Crystal & Symmetry & Case & Method & Remark & Result \\
\hline
amorphous mixed oxide of indium, gallium and zinc in the atomic proportions 1:2:1 & - & Ga atom (bonded to 5 O; 2.33 Å from the defect) at an O vacancy holding one H (charge +1; as H on metal; the missing O was bonded to 3 Ga; nearest metals Ga at 1.9 Å, Ga at 2.3 Å, Ga at 2.3 Å, Zn at 2.5 Å and Ga at 3.4 Å) & r²SCAN & not checked against measurements; a learned potential made the glass; without the cell's charged background, about 0.2 eV higher per unit of positive charge; with the core hole its sign may differ & initial-state Ga 1s binding-energy shift (relative to its element's mean in the defect-free film) 0.33 eV; initial-state Ga 1s binding-energy shift (relative to the same atom without the defect) 0.26 eV \\
the gas-phase ligand exchange Ir(CH2CHCH2)(CO)3 + Al(CH3)3 → Ir(CH3)(CO)3 + Al(CH2CHCH2)(CH3)2 & - & - & ωB97M-V//ωB97X-D3(BJ) & - & Eckart tunneling factor at the highest transition state (100 °C) 1; Eckart tunneling factor at the highest transition state (200 °C) 1; Eckart tunneling factor at the highest transition state (300 °C) 1; Eckart tunneling factor at the highest transition state (400 °C) 1 \\
appearance of O⁺ from gaseous InOF under electron impact (co-products: InF + 2 e⁻) & - & - & ωB97M-V//ωB97X-D3(BJ) & not checked against measurements & thermochemical threshold energy at 0 K 15.67 eV \\
substitutional Se on the Mo site of freestanding single-layer Janus MoSSe (2H phase) & - & - & r2SCAN+rVV10 + spin-orbit coupling & such values missed their lab check & transition level above valence band (-1/-2) 2.22 eV; transition level below conduction band (-1/-2) -0.62 eV; transition level relative to the vacuum level (-1/-2) -3.59 eV \\
amorphous Si$_{3}$N$_{4}$ with surface densities of 4.3 NH$_{2}$ and 4.3 NH per nm² & - & reaction N-H* + SiMe2Cl2 → N-SiMe2Cl* + HCl (SiMe2Cl2 = dichlorodimethylsilane), slab cell with a surface area of 1.16 nm² & r2SCAN+rVV10 & this method missed its lab check on barriers; its edge-sharing tetrahedra may be unusually reactive; one patch of a glass that a learned potential made; the slab has a lower form & activation barrier (from the adsorbed state) 0.61 eV; transition-state energy (relative to the separated reactants) 0.03 eV \\
Ni$_{2}$Si & Pnma & Ni$_\text{Si}$ & LAK + defect scattering theory & not checked against measurements & residual resistivity in the dilute limit (averaged over directions) 19.3 μΩ cm per at.% \\
uncovered (111) face of copper & - & surface Cu atom (bonded to 9 Cu, and to C of the adsorbate; 0.1 Å above the adsorbate-free surface's top heavy atom; one of 3 alike) beside intact adsorbed CH2, coverage 1.14 × 10¹⁴ cm⁻² & r2SCAN ΔSCF on r2SCAN+rVV10 geometries & - & core-level Cu 2p3/2 binding energy (from the Fermi level, calibrated to one measured line) 932.71 eV; core-level Cu 2p3/2 binding-energy shift (relative to the substrate's own line) -0.09 eV; initial-state part of the Cu 2p3/2 shift (relative to the substrate's own line) 0.06 eV; final-state (screening) part of the Cu 2p3/2 shift (relative to the substrate's own line) -0.15 eV \\
p(2×2) asymmetric-dimer reconstruction of clean Ge(100) & - & surface Ge atom (bonded to 3 Ge, and to Hf of the adsorbate; 0.3 Å below the adsorbate-free surface's top heavy atom) beside the adsorbed product of the step HfCl4 → HfCl3* + Cl*, coverage 0.78 × 10¹⁴ cm⁻² & r2SCAN on r2SCAN+rVV10 geometries & the product may have lower forms & Bader charge of Ge (ground state) -0.28 e; Bader charge of Ge (with the core hole, counting its charge) -0.56 e \\
cubic InP & F-43m & V$_\text{In}$, charge -2, spin 1/2, about C3v symmetry, nucleus: P with 3 In at 2.51 to 2.53 Å, 4.0 Å from the atom with the most spin, mean of 3 alike & PBEsol on HSE06 geometries & - & net spin on the atom (in its Voronoi cell) 0.029 electrons \\
aqueous-phase Si–Ge bond scission in the SiGe model cluster SiH$_{2}$(GeH$_{3}$)-GeH$_{3}$ by H2O with the assistance of ethylenediamine (EDA) & - & associative pathway, 3 additional explicit waters, etchant concentration 1 mol/L & ωB97M-V/C-PCM//B3LYP-D4 & this method missed its lab check; the change with temperature is unreliable; ωB97M-V's barriers for Ge and SiGe are far above those from measured etch rates & log10 of the Eyring rate per bond in s⁻¹ (80 °C, 1 mol/L of etchant) 1.2 \\
WSi2 & I4/mmm & Ti migration by the vacancy mechanism, on W's site, paired with a vacancy of W & optB86b-vdW on r2SCAN geometries & not checked against measurements; an upper bound; activation energies built on it missed their lab check & migration barrier (within the (001) plane) 6.43 eV; top of the highest hop in which the guest moves (above the lowest guest-vacancy pair) 5.00 eV \\
elementary step CH$_{3}$CH$_{2}$CH$_{2}$C* → CH$_{3}$CH$_{2}$CHC* + H* at the Al/Ir-terminated (110) surface of IrAl & - & - & r2SCAN+rVV10//rev-vdW-DF2 & the same calculation in rev-vdW-DF2 missed its lab check & activation barrier from the adsorbed reactant 0.66 eV \\
Mo⁻ formation via the gas-phase ion-pair process Mo(CO) + e → Mo⁻ + CO⁺ + e & - & - & B2GP-PLYP-D3(BJ)//ωB97X-D3(BJ) & not checked against measurements & thermochemical threshold energy at 0 K 13.89 eV \\
InGaZnO$_{4}$ in a low-density amorphous state at 4.75 g/cm³ & - & O atom (bonded to 4 Zn; 3.39 Å from the defect) at an O vacancy (charge 0; the missing O was bonded to 1 In and 3 Zn; nearest metals Zn at 1.6 Å, In at 1.6 Å, Zn at 2.3 Å, Zn at 3.0 Å and Zn at 3.1 Å) & HSE06 on r2SCAN geometries & such values missed their lab check; a learned potential made the glass; includes a lasting rearrangement of the glass & quadrupole coupling C_Q of ¹⁷O -2.26 MHz \\
a 3-atom Cu cluster on hydroxylated monoclinic HfO2(-111), with 2.3 terminal OH and 2.3 bridging OH per nm² & - & lowest form found, unreacted with the surface & GGA-PBEsol & the same calculation in r2SCAN+rVV10 missed its lab check & binding energy per atom against isolated adatoms (positive if bound) 1.13 eV; energy to detach one atom as an isolated adatom 1.05 eV; energy per atom relative to the bulk metal 1.73 eV; binding energy per atom against free atoms (positive if bound) 2.34 eV \\
boron substituting for aluminum at the 180-degree domain wall on (21-30) in wurtzite AlN & - & IDB* wall with kinks 2½ cells apart that move as it steps, under -2% biaxial strain transverse to the polar axis, one defect of charge 0 per 81 Å² of wall & r2SCAN+rVV10 & not checked against measurements & binding energy to the wall (positive if they attract) 0.303 eV; size of its energy difference between the two domains 0.000 eV \\